Simulation summary

When AgCu2Al [Pm, monoclinic] is calculated with r2SCAN meta-GGA, the a is 4.543 angstrom, the unit-cell edge length b is 2.779 angstrom, the c lattice constant is 8.942 angstrom and the conventional unit cell angle β is 101.6 deg.

When Sn substituting for Al (SnAl) in Ag2ZnAlTe4 [I-4, tetragonal] (1 in every 4 substituted) is calculated with r2SCAN meta-GGA, the a is 6.337 angstrom, the c lattice constant is 12.23 angstrom, the ⟨dNN⟩ (dopant site, 4-fold coordination) is 2.793 angstrom and the atomic volume change ΔΩ/Ω0 is 1.440 %.

We ran r2SCAN meta-GGA on In2AlAsSb2 [Pm, monoclinic] and found that its a is 7.663 angstrom, its unit-cell edge length b is 4.428 angstrom and its c lattice constant is 10.83 angstrom.

We ran r2SCAN meta-GGA on Cl substituting for Se (ClSe) (next to 1 Mg, 3 Pb and 2 Sn) in MgPb2SnSe4 [P-1, triclinic] (1 in every 16 substituted) and found that its a is 4.157 angstrom, its unit-cell edge length b is 7.479 angstrom, its c lattice constant is 7.369 angstrom, its ⟨dNN⟩ (dopant site, 6-fold coordination) is 3.149 angstrom and its atomic volume change ΔΩ/Ω0 is 0.558 %.